Computed values

* VAg3O4 in No. 2, (001) biaxial strain, ε = +2%: r²SCAN a 5.085 Å, b lattice parameter 5.733 Å, c lattice constant 9.398 Å, theoretical density 6.180 g/cm3, avg. NN distance rNN 1.908 Å, shortest Ag–neighbor distance in the first coordination shell 2.155 Å
* B2 CoAl in Pm-3m, +1% biaxial strain in the (001) plane: CHGNet 0.3.0 (machine-learned potential) average volume per atom 11.7 Å^3/atom
* HoCo2As2 in P4/nmm: GGA-PBE E_f -0.71 eV atom⁻¹
* W2CdZnO6 in No. 155, (0001) biaxial strain, ε = -4.5%: GGA-PBEsol a 5.285 Å, c lattice constant 13.93 Å, theoretical density 9.481 g/cm3, avg. NN distance rNN 1.991 Å, shortest Zn–neighbor distance in the first coordination shell 1.978 Å, maximum distance from Zn to its first-shell neighbors 1.978 Å